When Rh6In2C (space group Fm-3m) is calculated with r²SCAN, the real dielectric function ε<sub>1</sub>(633 nm) is -7.0 and the ε<sub>2</sub> at 633 nm is 29.

We ran r²SCAN on tetragonal LaRhGa (space group P4/nmm) and found that its real dielectric function ε<sub>1</sub>(633 nm) is 0.17 and its ε<sub>2</sub> at 633 nm is 21.

When La4P3 (space group I-43d) is calculated with r2SCAN+rVV10, the real dielectric function ε<sub>1</sub>(633 nm) is 1.8 and the ε<sub>2</sub> at 633 nm is 8.4.

We ran r²SCAN on orthorhombic BaNi<sub>5</sub>Si<sub>3</sub> (space group Cmcm) and found that its real dielectric function ε<sub>1</sub>(633 nm) is -5.1 and its ε<sub>2</sub> at 633 nm is 18.

When LiMg2Tl (space group Fm-3m) is calculated with r²SCAN, the real dielectric function ε<sub>1</sub>(633 nm) is 2.7 and the ε<sub>2</sub> at 633 nm is 60.

When tetragonal Ca<sub>2</sub>Rh<sub>4</sub>InGa<sub>3</sub> (space group P-4m2) is calculated with r²SCAN, the real dielectric function ε<sub>1</sub>(633 nm) is -7.6 and the ε<sub>2</sub> at 633 nm is 17.

We ran r²SCAN on orthorhombic Nb<sub>12</sub>In<sub>3</sub>Si (space group Pmmm) and found that its real dielectric function ε<sub>1</sub>(633 nm) is -0.24 and its ε<sub>2</sub> at 633 nm is 26.

When tetragonal Fe<sub>2</sub>IrGa (space group P4/mmm) is calculated with r²SCAN, the real dielectric function ε<sub>1</sub>(633 nm) is -6.9 and the ε<sub>2</sub> at 633 nm is 27.

We ran r²SCAN on tetragonal Hf<sub>2</sub>Ni<sub>2</sub>Cu<sub>2</sub>InAl (space group P-4m2) and found that its real dielectric function ε<sub>1</sub>(633 nm) is -0.12 and its ε<sub>2</sub> at 633 nm is 14.

When trigonal Ta<sub>4</sub>W<sub>5</sub> (space group P-3m1) is calculated with r²SCAN, the real dielectric function ε<sub>1</sub>(633 nm) is -0.46 and the ε<sub>2</sub> at 633 nm is 23.

When tetragonal Sc<sub>4</sub>In (space group I4/mmm) is calculated with r²SCAN, the real dielectric function ε<sub>1</sub>(633 nm) is 1.8 and the ε<sub>2</sub> at 633 nm is 14.

When orthorhombic Ho<sub>2</sub>PdGe<sub>6</sub> (space group Amm2) is calculated with r²SCAN, the real dielectric function ε<sub>1</sub>(633 nm) is -2.8 and the ε<sub>2</sub> at 633 nm is 23.

We ran r²SCAN on hexagonal SrPtP (space group P-6m2) and found that its real dielectric function ε<sub>1</sub>(633 nm) is -7.1 and its ε<sub>2</sub> at 633 nm is 7.1.

When orthorhombic Mg<sub>2</sub>Zn<sub>2</sub>In (space group Cmmm) is calculated with r²SCAN, the real dielectric function ε<sub>1</sub>(633 nm) is -21 and the ε<sub>2</sub> at 633 nm is 27.

When rhombohedral IrPt (space group R-3m) is calculated with r²SCAN, the real dielectric function ε<sub>1</sub>(633 nm) is -26 and the ε<sub>2</sub> at 633 nm is 27.

We ran r²SCAN on Rh5Zn (space group Cmmm) and found that its real dielectric function ε<sub>1</sub>(633 nm) is -25 and its ε<sub>2</sub> at 633 nm is 31.

When orthorhombic PrIrGe<sub>2</sub> (space group Immm) is calculated with r²SCAN, the real dielectric function ε<sub>1</sub>(633 nm) is 6.3 and the ε<sub>2</sub> at 633 nm is 16.

When rhombohedral Zr<sub>2</sub>RhAl<sub>3</sub> (space group R-3m) is calculated with r²SCAN, the real dielectric function ε<sub>1</sub>(633 nm) is -6.1 and the ε<sub>2</sub> at 633 nm is 19.

We ran r2SCAN+rVV10 on AgTeSe3 (space group C2/m) and found that its real dielectric function ε<sub>1</sub>(633 nm) is 18 and its ε<sub>2</sub> at 633 nm is 31.

When Ba2Au2SnP (space group P-6m2) is calculated with r²SCAN, the real dielectric function ε<sub>1</sub>(633 nm) is 1.1 and the ε<sub>2</sub> at 633 nm is 11.

We ran r²SCAN on HfNbP (space group Pnma) and found that its real dielectric function ε<sub>1</sub>(633 nm) is 4.7 and its ε<sub>2</sub> at 633 nm is 25.

When Pt2Ga2Bi (space group I4/mmm) is calculated with r²SCAN, the real dielectric function ε<sub>1</sub>(633 nm) is -12 and the ε<sub>2</sub> at 633 nm is 20.

When ZrTiNi (space group Pnma) is calculated with r²SCAN, the real dielectric function ε<sub>1</sub>(633 nm) is 3.3 and the ε<sub>2</sub> at 633 nm is 22.

When monoclinic Sc<sub>3</sub>PTe<sub>2</sub> (space group C2/c) is calculated with r²SCAN, the real dielectric function ε<sub>1</sub>(633 nm) is 4.9 and the ε<sub>2</sub> at 633 nm is 4.7.